r²SCAN predicts that polar orthorhombic (Pca21) HfO2 with uncompensated vacancies on 3.12% of the O sites (clamped to the polar phase's (111) plane at +2% biaxial strain, in its own lowest orientation, Hf32O62 cell) (remark: not checked against measurements) has an energy relative to the polar Pca21 film of 0.0 meV per formula unit.
LDA predicts that tetragonal (P42/nmc) ZrO2 with La on 6.25% of the cation sites and Nb on 6.25% of the cation sites (clamped to the polar phase's (001) plane at 0% biaxial strain, in its own lowest orientation, one quasi-random Zr28La2Nb2O64 cell) (remark: the same calculation in r2SCAN+rVV10 missed its lab check) has an energy relative to the polar Pca21 film of -0.3 meV per formula unit.
LDA predicts that t-phase ZrO2 (P42/nmc) with 6.25% Nd (cation-site basis) and 1.56% compensating O vacancies (O-site basis) (0% biaxial strain relative to the polar phase's (111) plane, lowest-energy orientation for this phase, one Zr30Nd2O63 SQS cell) (remark: the same calculation in r2SCAN+rVV10 missed its lab check; the tetragonal cell is distorted, and is tetragonal only on average) has an energy relative to the polar Pca21 film of -18.0 meV per formula unit.
PBEsol predicts that antipolar orthorhombic (Pbca) HfO2 with La on 6.25% of the cation sites and Nb on 6.25% of the cation sites (clamped to the polar phase's (001) plane at -2% biaxial strain, in its own lowest orientation, one quasi-random Hf28La2Nb2O64 cell) (remark: not checked against measurements) has an energy relative to the polar Pca21 film of -41.8 meV per formula unit.
r²SCAN predicts that polar Pca2₁ HfO2 containing La on 12.5% of cation sites together with compensating O-site vacancies on 3.12% of O sites (-2% biaxial strain relative to the polar phase's (001) plane, lowest-energy orientation for this phase, one Hf28La4O62 SQS cell) (remark: not checked against measurements; the polar phase is strongly distorted) has an energy relative to the polar Pca21 film of -21.1 meV per formula unit.
HSE06 on r²SCAN+rVV10 geometries gives t-phase HfO2 (P42/nmc) with 6.25% Sc (cation-site basis) and 1.56% compensating O vacancies (O-site basis) (-3% biaxial strain relative to the polar phase's (111) plane, lowest-energy orientation for this phase, one Hf30Sc2O63 SQS cell) (remark: the same calculation in r2SCAN+rVV10 missed its lab check; the tetragonal cell is distorted, and is tetragonal only on average) an energy relative to the polar Pca21 film of -56.5 meV per formula unit.
r²SCAN+rVV10 gives t-phase Hf0.5Zr0.5O2 (P42/nmc) with 6.25% Sr (cation-site basis) and 3.12% compensating O vacancies (O-site basis) (-2% biaxial strain relative to the polar phase's (001) plane, lowest-energy orientation for this phase, one Hf15Zr15Sr2O62 SQS cell) (remark: this method missed its lab check; the tetragonal cell is distorted, and is tetragonal only on average) an energy relative to the polar Pca21 film of -20.0 meV per formula unit.
r²SCAN predicts that antipolar orthorhombic Pbca Hf0.5Zr0.5O2 with an yttrium cation fraction of 12.5% and a compensating oxygen-vacancy concentration of 3.12% of O sites (-2% biaxial strain relative to the polar phase's (111) plane, lowest-energy orientation for this phase, one Hf14Zr14Y4O62 SQS cell) (remark: not checked against measurements) has an energy relative to the polar Pca21 film of 7.0 meV per formula unit.
LDA gives tetragonal (P42/nmc) Hf0.5Zr0.5O2 with Lu on 6.25% of the cation sites and compensating vacancies on 1.56% of the O sites (clamped to the polar phase's (111) plane at 0% biaxial strain, in its own lowest orientation, one quasi-random Hf15Zr15Lu2O63 cell) (remark: the same calculation in r2SCAN+rVV10 missed its lab check) an energy relative to the polar Pca21 film of 11.1 meV per formula unit.
r²SCAN+rVV10 gives antipolar orthorhombic (Pbca) ZrO2 (clamped to the polar phase's (011) plane at +1% biaxial strain, in its own lowest orientation) (remark: not checked against measurements) an energy relative to the polar Pca21 film of -8.5 meV per formula unit.
r²SCAN+rVV10 gives antipolar orthorhombic Pbca HfO2 with an indium cation fraction of 6.25% and a compensating oxygen-vacancy concentration of 1.56% of O sites (+2% biaxial strain relative to the polar phase's (001) plane, lowest-energy orientation for this phase, one Hf30In2O63 SQS cell) (remark: not checked against measurements) an energy relative to the polar Pca21 film of -23.7 meV per formula unit.
HSE06 on r²SCAN+rVV10 geometries gives tetragonal HfO2:Ce (P42/nmc, Ce at 12.5% of cations) (0% biaxial strain relative to the polar phase's (001) plane, lowest-energy orientation for this phase, one Hf28Ce4O64 SQS cell) (remark: the same calculation in r2SCAN+rVV10 missed its lab check; the tetragonal cell is distorted, and is tetragonal only on average) an energy relative to the polar Pca21 film of 52.1 meV per formula unit.
HSE06 on r²SCAN+rVV10 geometries predicts that tetragonal (P42/nmc) HfO2 with La on 6.25% of the cation sites and compensating vacancies on 1.56% of the O sites (clamped to the polar phase's (111) plane at 0% biaxial strain, in its own lowest orientation, one quasi-random Hf30La2O63 cell) (remark: the same calculation in r2SCAN+rVV10 missed its lab check; the tetragonal cell is distorted, and is tetragonal only on average) has an energy relative to the polar Pca21 film of 25.7 meV per formula unit.
HSE06 on r²SCAN+rVV10 geometries predicts that Mg-doped monoclinic Hf0.5Zr0.5O2 (P21/c) with Mg on 3.12% of cation sites and charge-compensating vacancies on 1.56% of O sites (+1% biaxial strain relative to the polar phase's (001) plane, lowest-energy orientation for this phase, one Zr16Hf15MgO63 SQS cell) (remark: not checked against measurements) has an energy relative to the polar Pca21 film of -58.1 meV per formula unit.
LDA gives antipolar orthorhombic (Pbca) Hf0.5Zr0.5O2 with N on 3.12% of the anion sites and compensating vacancies on 1.56% of the O sites (clamped to the polar phase's (001) plane at -2% biaxial strain, in its own lowest orientation, one quasi-random Hf16Zr16O61N2 cell) (remark: not checked against measurements) an energy relative to the polar Pca21 film of -44.8 meV per formula unit.
r²SCAN predicts that antipolar orthorhombic (Pbca) HfO2 with Be on 3.12% of the cation sites and compensating vacancies on 1.56% of the O sites (clamped to the polar phase's (001) plane at +2% biaxial strain, in its own lowest orientation, one quasi-random Hf31BeO63 cell) (remark: not checked against measurements) has an energy relative to the polar Pca21 film of 0.5 meV per formula unit.
r²SCAN+rVV10 predicts that polar Pca2₁ HfO2 containing Gd on 6.25% of cation sites together with compensating O-site vacancies on 1.56% of O sites (0% biaxial strain relative to the polar phase's (001) plane, lowest-energy orientation for this phase, one Hf30Gd2O63 SQS cell) (remark: not checked against measurements) has an energy relative to the polar Pca21 film of 0.0 meV per formula unit.
r²SCAN gives t-phase ZrO2 (P42/nmc) with 6.25% La (cation-site basis) and 1.56% compensating O vacancies (O-site basis) (+1% biaxial strain relative to the polar phase's (111) plane, lowest-energy orientation for this phase, one Zr30La2O63 SQS cell) (remark: the same calculation in r2SCAN+rVV10 missed its lab check; the tetragonal cell has distorted in this method) an energy relative to the polar Pca21 film of 2.7 meV per formula unit.
r²SCAN predicts that La-doped monoclinic ZrO2 (P21/c) with La on 12.5% of cation sites and charge-compensating vacancies on 3.12% of O sites (+2% biaxial strain relative to the polar phase's (001) plane, lowest-energy orientation for this phase, one Zr28La4O62 SQS cell) (remark: not checked against measurements; the polar phase is strongly distorted) has an energy relative to the polar Pca21 film of -37.1 meV per formula unit.
r²SCAN predicts that monoclinic HfO2 (P21/c) alloyed with Sn at 6.25% of the metal sites (0% biaxial strain relative to the polar phase's (001) plane, lowest-energy orientation for this phase, one Hf30Sn2O64 SQS cell) (remark: not checked against measurements) has an energy relative to the polar Pca21 film of -46.6 meV per formula unit.
r²SCAN predicts that antipolar orthorhombic Pbca HfO2 with a gadolinium cation fraction of 12.5% and a compensating oxygen-vacancy concentration of 3.12% of O sites (+2% biaxial strain relative to the polar phase's (111) plane, lowest-energy orientation for this phase, one Hf28Gd4O62 SQS cell) (remark: not checked against measurements) has an energy relative to the polar Pca21 film of -8.1 meV per formula unit.
LDA predicts that t-phase Hf0.5Zr0.5O2 (P42/nmc) with 12.5% Ga (cation-site basis) and 3.12% compensating O vacancies (O-site basis) (+2% biaxial strain relative to the polar phase's (111) plane, lowest-energy orientation for this phase, one Hf14Zr14Ga4O62 SQS cell) (remark: the same calculation in r2SCAN+rVV10 missed its lab check; the polar phase is strongly distorted; the tetragonal cell is distorted, and is tetragonal only on average) has an energy relative to the polar Pca21 film of -32.9 meV per formula unit.
r²SCAN predicts that t-phase ZrO2 (P42/nmc) with 6.25% Sr (cation-site basis) and 3.12% compensating O vacancies (O-site basis) (-2% biaxial strain relative to the polar phase's (111) plane, lowest-energy orientation for this phase, one Zr30Sr2O62 SQS cell) (remark: the same calculation in r2SCAN+rVV10 missed its lab check; the tetragonal cell has distorted in this method) has an energy relative to the polar Pca21 film of -29.9 meV per formula unit.
HSE06 on r²SCAN+rVV10 geometries predicts that polar orthorhombic (Pca21) ZrO2 with Zn on 3.12% of the cation sites and compensating vacancies on 1.56% of the O sites (clamped to the polar phase's (111) plane at 0% biaxial strain, in its own lowest orientation, one quasi-random Zr31ZnO63 cell) (remark: not checked against measurements) has an energy relative to the polar Pca21 film of 0.0 meV per formula unit.